Computed values

Within r2SCAN shifted to the HSE06 gap, SnNa2H2F8 (C2/m) is found to have a long-wavelength refractive index of 1.39, a high-frequency dielectric constant ε∞ of 1.92, a real part of the complex refractive index at 589 nm of 1.39, a Δn (long-wavelength limit) of 0.026, a birefringence at 589 nm of 0.026 and an Abbe number Vd of 96. Pd3PtAs2 (Cmc21) was studied in DFT (r2SCAN), where its average Pd Bader charge equals -0.02 e, its average Pt Bader charge equals -0.37 e and its average As Bader charge equals 0.21 e. NiMgSi2O6 (C2/c) was studied in r2SCAN+U, where its mean atoms-in-molecules (AIM) basin volume for Mg equals 4.8 Å3, its mean atoms-in-molecules (AIM) basin volume for Ni equals 8.6 Å3, its mean atoms-in-molecules (AIM) basin volume for Si equals 2.8 Å3 and its mean atoms-in-molecules (AIM) basin volume for O equals 13.6 Å3. Zn2Rh3Co (P4/mmm) was studied in DFT (r2SCAN), where its real part of the relative permittivity at 633 nm equals -4.4 and its ε2 at 633 nm equals 23. Within DFT (r2SCAN), Zn6AgMg2 (C2/m) is found to have an interband imaginary permittivity ε″ at 0.5 eV of 107, an interband imaginary permittivity ε″ at 0.75 eV of 73, an interband imaginary permittivity ε″ at 1 eV of 55, an interband imaginary permittivity ε″ at 1.25 eV of 40, an interband imaginary permittivity ε″ at 1.5 eV of 36 and an interband imaginary permittivity ε″ at 2 eV of 29. VIn2Cl5 (Imm2) was studied in r2SCAN+U+rVV10, where its NN V–Cl separation equals 2.21 Å and its NN In–Cl separation equals 3.08 Å. Within DFT (r2SCAN), LaPt2Al2 (I4/mmm) is found to have a colour parameter L* of 81, a colour parameter a* of 5, a yellowness (b*) of 21 and a chroma (C*ab) of 21. Within r2SCAN+rVV10, InGdPo2 (R-3m) is found to have a ΔEf of -0.9 eV/atom. Within DFT (r2SCAN), CoCaC2 (Amm2) is found to have a slope of ln(magnetic moment) vs. ln(volume) of 1.86 and a B of 104 GPa. Co2CaCsCl8 (P-1) was studied in r2SCAN+U+rVV10, where its magnetic moment per atom equals 0.0 μ_B/atom. Within r2SCAN+rVV10, CdYKCl6 (P-31c) is found to have a principal component of the electric field gradient at the cadmium site of 0.107 ×10²¹ V/m², a Cd-site field-gradient asymmetry parameter of 0.00, a principal component of the electric field gradient at the chlorine site of -5.38 ×10²¹ V/m², a Cl-site field-gradient asymmetry parameter of 0.73, an absolute value of eQV_zz/h at the chlorine nucleus of 10.6 MHz and a max. NQR freq. (Cl) of 5.77 MHz. Within DFT (r2SCAN), V3AgO8 (P21/m) is found to have an elastic constant C44 of 54.1 GPa, an elastic constant C55 of 19.6 GPa, an elastic constant C66 of 15.2 GPa, an elastic constant C15 of -4.1 GPa, an elastic constant C25 of -0.1 GPa and an elastic constant C35 of -3.6 GPa. Within r2SCAN+rVV10, Y2AuTe (Cmcm) is found to have a ħω_p (intraband, unscreened) of 2.79 eV, a smallest eigenvalue of the unscreened plasma frequency tensor of 1.34 eV, a lowest-energy plasmon of 14.18 eV, a Q_LSP (−ε′/ε″) at 633 nm of 0.04, a solar energy absorption of an opaque layer of 53 % and a daylight transmission at 10 nm thickness of 50 %. Within DFT (r2SCAN), Sr2Pt4Ga3Ge (P-4m2) is found to have a NN Pt–Ga separation of 2.52 Å, a NN Pt–Ge separation of 2.55 Å and a NN Sr–Pt separation of 3.33 Å. Within r2SCAN+rVV10, HgAg2F6 (P-1) is found to have an energy above the hull (EAH) of 51 meV per atom, a cohesive energy (E_coh) of 2.78 eV/atom, a density ρ of 6.83 g cm⁻³ and a DFT+SOC formation energy of -1.395 eV/atom. Within r2SCAN+U, Fe9Ca4O17 (P1) is found to have an electron effective mass me* along the a direction of 1.2 m_e. Zn2K3O4 (C2/c) was studied in DFT (r2SCAN), where its magnetization equals 0.080 T and its spin polarization at EF equals -99 %. Within hybrid DFT (HSE06), Sn2Ni6Si (P-62m) is found to have a calculated bandgap energy of 0.0 eV. Within DFT (r2SCAN), Zr2LiNa3Se6 (C2/m) is found to have a K/G of 1.53, a longitudinal sound velocity of 4.18 km s⁻¹, a shear sound velocity of 2.47 km s⁻¹, a Debye sound velocity vD of 2.74 km s⁻¹, a characteristic Debye temperature Θ of 286 K and a κ_min of 0.62 W/m-K. C13H12F2N2O4 (Pc) was studied in r2SCAN+rVV10 shifted to the HSE06 gap, where its principal refractive index at 589 nm (22° from a) equals 1.51, its refractive index nb at 589 nm equals 1.90 and its refractive index n for 589 nm light polarised at 24° to the c axis equals 1.91. CH6MnN10 (P21/c) was studied in r2SCAN+rVV10, where its calculated min. direct gap equals 2.78 eV. PtY2Ge6 (Amm2) was studied in DFT (r2SCAN), where its (ρλ)_max (worst transport axis) equals 55.3 ×10⁻¹⁶ Ω m². Within DFT (r2SCAN), Pd8Ta (I4/mmm) is found to have a principal component of the electric field gradient at the tantalum site of -1.68 ×10²¹ V/m², a Ta-site field-gradient asymmetry parameter of 0.00, an absolute value of eQV_zz/h at the tantalum nucleus of 129 MHz and a max. NQR freq. (Ta) of 27.5 MHz. Within DFT (r2SCAN), Rh7Ir (Fm-3m) is found to have a ΔEf of 0.0 eV/atom.